Crystal	System	Functional	Remark	Result
the gas-phase reaction [BaEt2]2 → 2 BaEt2	-	ωB97M-V//PBE0-D3(BJ)	not checked against measurements	Δ$_{diss}$H(298 K) 216.0 kJ/mol; Gibbs energy change on reaction at 298 K and 1 bar 153 kJ/mol; Gibbs energy change on reaction at 500 K and 1 bar 112 kJ/mol; Gibbs energy change on reaction at 700 K and 1 bar 72 kJ/mol
gas-phase reaction [InH2Et]2 → 2 InH2Et	-	CCSD(T)//PBE0-D3(BJ)	not checked against measurements	Δ$_{diss}$H(298 K) 106.0 kJ/mol
the gas-phase reaction [InCl2Br]2 → 2 InCl2Br	-	ωB97M-V//PBE0-D3(BJ)	-	Δ$_{diss}$H(298 K) 123.5 kJ/mol; Gibbs energy change on reaction at 298 K and 1 bar 69 kJ/mol; Gibbs energy change on reaction at 500 K and 1 bar 29 kJ/mol; Gibbs energy change on reaction at 700 K and 1 bar -11 kJ/mol
gas-phase reaction [BH2(NMe2)]2 → 2 BH2(NMe2)	-	r2SCAN-D4//PBE0-D3(BJ)	not checked against measurements	Δ$_{diss}$H(298 K) 76.0 kJ/mol
gas-phase reaction [B(vinyl)3]2 → 2 B(vinyl)3	-	ωB97M(2)//PBE0-D3(BJ)	not checked against measurements; the dimer is a loose pair	Δ$_{diss}$H(298 K) 15.3 kJ/mol
the gas-phase reaction [Mg(OEt)2]2 → 2 Mg(OEt)2	-	PBE0-D3(BJ)	not checked against measurements	Δ$_{diss}$H(298 K) 286.0 kJ/mol; reaction entropy ΔS$_{r}$ (298 K, 1 bar) 198 J/(mol K)
gas-phase reaction [GaHCl2]2 → 2 GaHCl2	-	ωB97M-V//PBE0-D3(BJ)	not checked against measurements	Δ$_{diss}$H(298 K) 97.1 kJ/mol; Gibbs energy change on reaction at 298 K and 1 bar 47 kJ/mol; Gibbs energy change on reaction at 500 K and 1 bar 11 kJ/mol; Gibbs energy change on reaction at 700 K and 1 bar -24 kJ/mol
the gas-phase reaction Cu3I3 → 3 CuI	-	optB88-vdW//PBE0-D3(BJ)	not checked against measurements	enthalpy change of dissociation at 298 K 496.8 kJ/mol
gas-phase reaction [BH2Et]2 → 2 BH2Et	-	ωB97M(2)//PBE0-D3(BJ)	not checked against measurements	Δ$_{diss}$H(298 K) 133.9 kJ/mol
gas-phase reaction [Au(triaz)]2 → 2 Au(triaz)	triaz: 1,3-diisopropyltriazenido	PBE0-D3(BJ)	not checked against measurements	Δ$_{diss}$H(298 K) 435.1 kJ/mol; reaction entropy ΔS$_{r}$ (298 K, 1 bar) 237 J/(mol K)
gas-phase reaction [Zn(OH)2]2 → 2 Zn(OH)2	-	r2SCAN-D4//PBE0-D3(BJ)	not checked against measurements	Δ$_{diss}$H(298 K) 144.7 kJ/mol
gas-phase reaction [Lu(OtBu)3]2 → 2 Lu(OtBu)3	-	r2SCAN-D4//PBE0-D3(BJ)	not checked against measurements	Δ$_{diss}$H(298 K) 329.7 kJ/mol
the gas-phase reaction [Zn(OiPr)2]2 → 2 Zn(OiPr)2	-	ωB97M(2)//PBE0-D3(BJ)	not checked against measurements	Δ$_{diss}$H(298 K) 178.6 kJ/mol
gas-phase reaction [BMe2Br]2 → 2 BMe2Br	-	r2SCAN-D4//PBE0-D3(BJ)	not checked against measurements; the dimer is a loose pair	Δ$_{diss}$H(298 K) 12.6 kJ/mol
the gas-phase reaction [GeI2]2 → 2 GeI2	-	r2SCAN-D4//PBE0-D3(BJ)	not checked against measurements	Δ$_{diss}$H(298 K) 88.2 kJ/mol
gas-phase reaction [Sc(iBu)3]2 → 2 Sc(iBu)3	-	ωB97M(2)//PBE0-D3(BJ)	not checked against measurements	Δ$_{diss}$H(298 K) 194.5 kJ/mol